We ran HSE06 hybrid DFT on Na2AlH5 (P4/mmm) and found that its volumetric mass density is 1.332 g/cm³, its mean NN distance is 1.927 Å, its a-axis length is 5.352 Å, its length of lattice vector c is 3.394 Å and its average distance from the Na site to its 10 nearest neighbors is 2.573 Å.

We ran r2SCAN+D3(BJ) on MoV3S5Se3 (#156) and found that its volumetric mass density is 4.812 g/cm³, its mean NN distance is 2.395 Å, its a-axis length is 3.223 Å, its length of lattice vector c is 24.78 Å and its average distance from the V site to its 6 nearest neighbors is 2.413 Å.

We ran r2SCAN+rVV10 on BiSc3Se4Te2 (#8) and found that its volumetric mass density is 5.572 g/cm³, its mean NN distance is 2.746 Å, its a-axis length is 19.70 Å, its unit cell dimension b is 3.980 Å, its length of lattice vector c is 6.995 Å and its interaxial angle β in the conventional cell is 96.28 deg.

When Na3PS4 (cubic, I-43m) is measured, the density is 2.2 g/cm³ (approximate value). When Na3PS4 (#31) is calculated with HSE06 hybrid DFT, the volumetric mass density is 1.817 g/cm³, the mean NN distance is 2.298 Å, the a-axis length is 8.438 Å, the unit cell dimension b is 7.289 Å, the length of lattice vector c is 6.782 Å and the average distance from the Na site to its 4 nearest neighbors is 2.787 Å.

We ran r2SCAN+D3(BJ) on GaIn5Se6 (#8) and found that its volumetric mass density is 5.403 g/cm³, its mean NN distance is 2.598 Å, its a-axis length is 17.35 Å, its unit cell dimension b is 3.963 Å, its length of lattice vector c is 10.16 Å and its interaxial angle β in the conventional cell is 100.4 deg.

When SiGeO4 (#15) is calculated with r2SCAN meta-GGA, the volumetric mass density is 3.680 g/cm³, the mean NN distance is 1.640 Å, the a-axis length is 7.312 Å, the unit cell dimension b is 12.87 Å, the length of lattice vector c is 7.260 Å and the interaxial angle β in the conventional cell is 119.5 deg.

When SrAgZnGa (R3m) is calculated with r2SCAN meta-GGA, the volumetric mass density is 5.785 g/cm³, the mean NN distance is 2.792 Å, the a-axis length is 4.456 Å, the length of lattice vector c is 16.56 Å and the average distance from the Ag site to its 6 nearest neighbors is 2.717 Å.

When BAl4As4Sb (#44) is calculated with r2SCAN meta-GGA, the volumetric mass density is 4.045 g/cm³, the mean NN distance is 2.404 Å, the a-axis length is 3.940 Å, the unit cell dimension b is 3.945 Å, the length of lattice vector c is 28.54 Å and the average distance from the B site to its 4 nearest neighbors is 2.266 Å.

When PTe (#139) is calculated with GGA-PBEsol, the volumetric mass density is 5.369 g/cm³, the mean NN distance is 2.550 Å, the a-axis length is 5.659 Å, the length of lattice vector c is 6.125 Å and the mean first-shell distance at the P site is 2.240 Å.

We ran r2SCAN meta-GGA on CuSr2Si (#160) and found that its volumetric mass density is 3.455 g/cm³, its mean NN distance is 2.826 Å, its a-axis length is 4.255 Å, its length of lattice vector c is 24.54 Å and its average distance from the Si site to its 3 nearest neighbors is 2.457 Å.

When GePb2SiC3Sn (#1) is calculated with r2SCAN meta-GGA, the volumetric mass density is 7.681 g/cm³, the mean NN distance is 2.103 Å, the a-axis length is 5.286 Å, the unit cell dimension b is 5.303 Å, the length of lattice vector c is 6.267 Å and the mean nearest-neighbour (NN) distance of silicon for a coordination number of 3 is 1.909 Å.

When ZnCuRhY (#216) is calculated with r2SCAN meta-GGA, the volumetric mass density is 8.004 g/cm³, the mean NN distance is 2.785 Å, the a-axis length is 6.433 Å and the average distance from the Cu site to its 8 nearest neighbors is 2.785 Å.

When SnZnPb2Se4 (#10) is calculated with r2SCAN meta-GGA, the volumetric mass density is 7.275 g/cm³, the mean NN distance is 2.881 Å, the a-axis length is 7.227 Å, the unit cell dimension b is 4.179 Å, the length of lattice vector c is 7.314 Å and the interaxial angle β in the conventional cell is 109.2 deg.

We ran r2SCAN meta-GGA on SnPbSi (P-3m1) and found that its volumetric mass density is 6.178 g/cm³, its mean NN distance is 2.704 Å, its a-axis length is 4.431 Å, its length of lattice vector c is 11.19 Å and its average distance from the Pb site to its 4 nearest neighbors is 2.798 Å.

When Ga2BSb3 (#44) is calculated with r2SCAN meta-GGA, the volumetric mass density is 5.739 g/cm³, the mean NN distance is 2.415 Å, the a-axis length is 4.102 Å, the unit cell dimension b is 12.36 Å, the length of lattice vector c is 5.884 Å and the mean first-shell distance at the Sb site is 2.446 Å.

When Zn5SSe4 (#139) is calculated with r2SCAN meta-GGA, the volumetric mass density is 6.120 g/cm³, the mean NN distance is 2.576 Å, the a-axis length is 3.727 Å, the length of lattice vector c is 26.37 Å and the average distance from the Zn site to its 6 nearest neighbors is 2.636 Å.

We ran r2SCAN meta-GGA on Ga2CuIr2VTi2 (#115) and found that its volumetric mass density is 10.78 g/cm³, its mean NN distance is 2.628 Å, its a-axis length is 4.295 Å, its length of lattice vector c is 6.131 Å and its average distance from the V site to its 8 nearest neighbors is 2.651 Å.

When MoLaN3 (#11) is calculated with HSE06 hybrid DFT, the volumetric mass density is 5.505 g/cm³, the mean NN distance is 1.969 Å, the a-axis length is 5.787 Å, the unit cell dimension b is 3.877 Å, the length of lattice vector c is 7.868 Å and the interaxial angle β in the conventional cell is 108.9 deg.

When In5As4Sb (#44) is calculated with r2SCAN meta-GGA (remark: doubtful: two programs disagree under PBEsol), the volumetric mass density is 5.554 g/cm³.

We ran r2SCAN meta-GGA on TiW2 (#65) and found that its volumetric mass density is 14.52 g/cm³, its mean NN distance is 2.725 Å, its a-axis length is 4.476 Å, its unit cell dimension b is 13.47 Å, its length of lattice vector c is 3.153 Å and its average distance from the Ti site to its 8 nearest neighbors is 2.749 Å.

We ran r2SCAN meta-GGA on TiGe2C3 (#186) and found that its volumetric mass density is 5.131 g/cm³, its mean NN distance is 1.990 Å, its a-axis length is 3.257 Å, its length of lattice vector c is 16.14 Å and its average distance from the Ge site to its 4 nearest neighbors is 1.990 Å.

When Zn4Au4MgLiBa2 (#12) is calculated with r2SCAN meta-GGA, the volumetric mass density is 8.435 g/cm³, the mean NN distance is 2.804 Å, the a-axis length is 16.95 Å, the unit cell dimension b is 4.515 Å, the length of lattice vector c is 7.857 Å and the interaxial angle β in the conventional cell is 117.4 deg.

We ran r2SCAN meta-GGA on Li6Cl2I3Br (#1) and found that its volumetric mass density is 2.933 g/cm³, its mean NN distance is 2.490 Å, its a-axis length is 7.295 Å, its unit cell dimension b is 7.302 Å, its length of lattice vector c is 7.383 Å and its mean nearest-neighbour (NN) distance of iodine for a coordination number of 4 is 2.758 Å.

When AlAgSe2 (chalcopyrite, I-42d) is measured, the density is 5.07 g/cm³ (X-ray). We ran r2SCAN meta-GGA on AlAgSe2 (#166) and found that its volumetric mass density is 5.256 g/cm³, its mean NN distance is 2.490 Å, its a-axis length is 3.734 Å, its length of lattice vector c is 22.98 Å and its average distance from the Se site to its 4 nearest neighbors is 2.529 Å.